DFT results

wurtzite GaN alloyed with Li and Ti at 8.33% and 16.7% of the cation sites, respectively, stress-free, one quasi-random Ga36Ti8Li4N48 cell / HSE06 (remark: not checked against measurements) / ε⊥(0) relative to c at fixed strain: 10.75 / static relative permittivity εr along c at constant strain: 12.18